DFT-r2SCAN predicts that Sc5Sb4Se (I4/m, #87) (+1.5% uniaxial strain along [100], other dimensions held) has a ⟨dNN⟩ of 2.883 Å, a shortest Sc nearest-neighbour distance of 2.839 Å and a first-shell Sc bond distance (max.) of 2.972 Å.

DFT-r2SCAN gives CuSbS (Pmn21) (on the lattice of CuSbSe) a ⟨dNN⟩ of 2.493 Å and an average nearest-neighbor distance at the 4-coordinate S site of 2.502 Å.

DFT-HSE06 gives CdNiF6 (R-3, #148) (+2% uniaxial strain along [0001], other dimensions held) a ⟨dNN⟩ of 1.834 Å, a shortest F nearest-neighbour distance of 1.774 Å and a first-shell F bond distance (max.) of 1.774 Å.

r²SCAN+rVV10 gives SnPbS2 (Amm2, #38) (+1% biaxial strain in the (001) plane, other dimensions held) a ⟨dNN⟩ of 2.627 Å, a shortest S nearest-neighbour distance of 2.523 Å and a first-shell S bond distance (max.) of 2.949 Å.

DFT-r2SCAN predicts that InAlGa6As7Sb (Cm, #8) (-1.5% uniaxial strain along [001], other dimensions held) has a ⟨dNN⟩ of 2.464 Å, a shortest Sb nearest-neighbour distance of 2.581 Å and a first-shell Sb bond distance (max.) of 2.731 Å.

DFT-PBEsol predicts that Au2Sb3 (P63/mmc) (on the lattice of Au2Bi3) has a ⟨dNN⟩ of 2.944 Å and a mean first-shell distance at the Sb site of 3.005 Å.

DFT-r2SCAN gives WNbCN (Pm, #6) (-1.5% biaxial strain in the (001) plane, other dimensions held) a ⟨dNN⟩ of 1.969 Å, a shortest W nearest-neighbour distance of 1.932 Å and a first-shell W bond distance (max.) of 2.092 Å.

DFT-r2SCAN gives hafnon (HfSiO4) (+1.5% uniaxial strain along [110], other dimensions held) a ⟨dNN⟩ of 1.711 Å, a shortest Hf nearest-neighbour distance of 2.124 Å and a first-shell Hf bond distance (max.) of 2.259 Å.